DFT results

O6Pb2SnTi (space group I4mm, tetragonal), (001) biaxial strain, ε∥ = +1.5%, ε⊥ = 0 / MACE-MPA-0 (machine-learned potential) / strain energy 5.095 meV atom⁻¹ / average in-plane normal stress (+ tensile, − compressive) 3.518 GPa
Nb2O6Pb (space group R3, rhombohedral) / DFT-PBE / hole conductivity effective mass (directional harmonic mean) 2.206 m_0
CdPbS2 (space group P-6m2, hexagonal), using the PbCdSe2 cell parameters / SCAN / calculated band gap Eg 0.00 eV
CKPTi2 (space group P4mm, tetragonal), (110) biaxial strain, ε∥ = -2.25%, ε⊥ = 0 / DFT-PBEsol (remark: without LO-TO splitting) / highest-frequency Γ mode without LO–TO splitting 625 1/cm
TeY (space group P-6m2, hexagonal), using the ZrTe cell parameters / DFT-PBEsol / density of states N(E) averaged over approximately EF ± 0.2 eV 1.197 states/eV per atom / average band velocity magnitude at EF 2.895 10⁵ m/s
ordered Ga0.8In0.2N (space group R-3m, rhombohedral) / DFT-PBEsol / electron band mass 0.23 m_0
Hf2KLaSe6 (space group P4/mmm, tetragonal) / DFT-PBE / ΔHf -1.40 eV/atom
Ge2SbScTe5 (space group P3m1, trigonal) / DFT (LDA) / ΔHf -0.41 eV/atom
Bi2PbSn (space group R3m, rhombohedral) / PBE+D3(BJ) / ΔHf 0.25 eV/atom
zinc-blende AlP (space group F-43m), +3% uniaxial strain along [001], other dimensions held / MACE-MPA-0+D3(BJ) (machine-learned potential) / strain energy 7.564 meV atom⁻¹ / stress along the uniaxial loading direction (positive for tension) 4.009 GPa
B3GaN3P (space group P3m1, trigonal) / PBE+D3(BJ) / calculated band gap Eg 0.29 eV
GaAlB2As4 (space group Pmm2) / DFT (LDA) / calculated band gap Eg 0.47 eV
HgIn (space group R-3m, rhombohedral), (0001) biaxial strain, ε∥ = +2.4%, ε⊥ = 0 / DFT-r2SCAN (remark: doubtful: the k-mesh, or the interpolation on it, may be too coarse) / strain energy 5.658 meV atom⁻¹ / average in-plane normal stress (+ tensile, − compressive) 1.344 GPa
AsCoO5Sr (space group C2, monoclinic) / PBE+U / lattice parameter a 12.74 Å / b-axis length 7.465 Å / c 7.399 Å / interaxial angle β in the conventional cell 90.10 degrees
ordered Hg2SnS2Te0.5Se0.5 (space group Amm2, orthorhombic) / DFT-PBE / ΔHf -0.16 eV/atom
HfMoS4 (space group P-6m2, hexagonal) / rev-vdW-DF2 / ΔHf -1.27 eV/atom
Te2W (space group R3m, rhombohedral) / optB88-vdW / polycrystalline shear modulus in the Voigt-Reuss-Hill approximation 23.49 GPa / E_VRH 58.11 GPa / C11 123.7 GPa / C12 30.37 GPa / C13 12.37 GPa [experimental value: Te2W (Pmn21): Young's modulus 149.1 GPa (monolayer)]
Bi2GeSb2Te7 (space group P3m1, trigonal) / rev-vdW-DF2 / lattice parameter a 4.346 Å / c 23.83 Å / theoretical density 6.933 g/cc / mean NN distance 3.055 Å
ordered ZrNCl0.5Br0.5, freestanding sheet / DFT-HSE06 / calculated band gap Eg 2.81 eV
ordered Mg0.5Zn0.5O (space group P3m1, trigonal), -3.6% equibiaxial strain in (0001) / AM05 / V/N 11.5 Å³/atom
Al2NP (space group R3m, rhombohedral), -1.2% equibiaxial strain in (0001) / PET-OMat-S+D3(BJ) (machine-learned potential) / lowest zone-center optical phonon frequency (negative if imaginary) 169.5 1/cm
InAlCdO4 (space group R3m) / DFT-PBEsol / polycrystalline shear modulus in the Voigt-Reuss-Hill approximation 38.48 GPa / E_VRH 107.0 GPa / C11 217.4 GPa / C12 121.8 GPa / C13 127.2 GPa
HfPtS2Se2 (space group P3m1, trigonal) / MACE-MPA-0+D3(BJ) (machine-learned potential) / V/N 21.4 Å³/atom
wurtzite SiGe (space group P63mc) / DFT-PBE / V/N 22.1 Å³/atom